DFT results

We ran DFT-r2SCAN on In2PAs (R3m) and found that its ΔEf is -0.4 eV atom⁻¹. We ran DFT (LDA) on a sheet of TlGaS2 (-1% biaxial strain in its plane) and found that its calculated Eg is 1.3 eV. When Cu2Se2Tl (I4/mmm, tetragonal) is calculated with DFT-PBEsol, the c-axis resistivity–mean free path product is 46.78 10⁻¹⁶ Ω m². We ran MACE-MPA-0 (machine-learned potential) on ordered Ge0.5Si0.5O2 (C2, monoclinic) (C2 order with 75% unlike pairs) and found that its volume per atom is 16 Å³/atom. We ran DFT-PBEsol on BaTe2 (barium ditelluride) (I4/mcm, tetragonal) (+1% biaxial strain in the (001) plane) and found that its effective mass of electrons is 0.34 mₑ. We ran DFT-PBEsol on S2SeZn3 (R3, rhombohedral) and found that its volume per atom is 20 Å³/atom. When ordered CdSe0.5Te0.5 (P3m1, trigonal) (+1.6% biaxial strain in the (0001) plane) is calculated with PBE+D3 (remark: without LO-TO splitting), the top zone-centre optical mode is 174 cm-1. We ran DFT-PBE on a 2D form of MoSe2 (molybdenum(IV) selenide) (-3% biaxial strain in its plane) and found that its average nearest-neighbor distance ⟨dNN⟩ is 2.524 Å, its thickness excluding van der Waals radii is 3.414 Å, its shortest Mo–X distance (X in the first shell) is 2.524 Å and its longest Mo bond length in the first coordination shell is 2.524 Å. When ordered Ge0.75Si0.25O2 (Cmmm, orthorhombic) (+1.5% biaxial strain in the (100) plane) is calculated with DFT-PBE, the directionally averaged hole effective mass (harmonic mean) is 1.368 mₑ, the strain energy per atom is 7.229 meV atom⁻¹ and the half-trace of the in-plane stress tensor (compression negative) is 8.526 GPa. We ran PBE+U on MnO6Y3 (Cmc21, orthorhombic) and found that its magnetization M is 0.4 μB per atom. We ran DFT-PBEsol on LuO8Ta2Y (C2, monoclinic) and found that its arithmetic mean of the Voigt and Reuss shear moduli is 77.44 GPa, its E_Hill is 201.3 GPa, its Poisson's ratio (Voigt–Reuss–Hill average) is 0.300, its vL (polycrystal) is 5.558 km/s and its aggregate shear-wave velocity VS is 2.971 km/s. We ran PBE+D3(BJ) on 1T-hafnium disulphide (P-3m1, trigonal) (-0.8% biaxial strain in the (0001) plane) and found that its εs is 30. Experiment gives unstrained HfS2 (CdI2 type, P-3m1) a static permittivity of 23.1 (in the basal plane, 298 K, from oscillator fit to reflectance, infrared reflectance). We ran SCAN on Al6CoNiRu (P3m1, trigonal) and found that its average DOS within approximately ±0.2 eV of the Fermi level is 0.486 states/eV per atom. We ran DFT-r2SCAN on FeNaO6Sn2 (C2/c, monoclinic) (-1.6% biaxial strain in the (001) plane) (remark: not the ground state) and found that its volume per atom is 14 Å³/atom. We ran vdW-DF-cx on SSeSn (P-3m1, trigonal) and found that its volume per atom is 25 Å³/atom. When Ga4PAs3 (Amm2) is calculated with DFT-PBEsol, the lowest optical-branch frequency at the BZ center (negative for an imaginary mode) is 59.27 cm-1. When ordered CuSn0.5Ge0.5O3 (R3, rhombohedral) is calculated with DFT-PBEsol, the ΔEf is -1.2 eV atom⁻¹. We ran DFT-PBEsol on zinc-blende Si0.5Ge0.5 and found that its vL (polycrystal) is 6.331 km/s, its aggregate shear-wave velocity VS is 3.822 km/s and its elastic Debye temperature θD is 454.3 K. When Sc4Os2InAl (Pmmm) is calculated with PET-OMat-S (machine-learned potential) (remark: without LO-TO splitting), the top zone-centre optical mode is 308 cm-1. We ran DFT-PBEsol on VWSi2 (Pmmm) and found that its volume per atom is 13 Å³/atom. We ran DFT-PBEsol on Cd2HgS3 (I-4m2) and found that its crystallographic density Dx is 5.787 g cm⁻³, its average nearest-neighbor distance ⟨dNN⟩ is 2.525 Å, its cell parameter a is 4.137 Å, its length of lattice vector c is 17.49 Å and its mean bond length between the S site and its 4 nearest neighbours is 2.530 Å. We ran DFT (LDA) on a 2D form of CdI2 (cadmium(II) iodide) and found that its IP is 6.5 eV. When Fe6CoPd (Amm2) is calculated with SCAN (remark: doubtful: it includes the strain energy of another functional's geometry), the ΔEf is -0.1 eV atom⁻¹. We ran DFT-PBE on BeLa2Sb2Te (P-6m2) and found that its ΔEf is -0.6 eV atom⁻¹.